Calculated properties

## pristine MgO(100) surface, top Mg atom (originally bonded to 5 O) carrying 2 Cl and 2 THF (the surface has 2 H on its O atoms), surface area of 1.41 nm² per cell
r2SCAN+rVV10 results
remark: a state may be metastable
Bader charge of the Mg atom: 1.73 e
total ligand charge from Bader analysis: -1.87 e
outward displacement of the Mg atom: 2.22 Å
minimum bond length of the Mg atom to the surface: 1.95 Å
remaining surface coordination of the Mg atom, ligands excluded: 1

## Ge4SeS3 (P-1, no. 2), Mg(i) center, ordered alloy
r2SCAN+rVV10 results
Q_Bader(Mg), q = +2: 1.67 e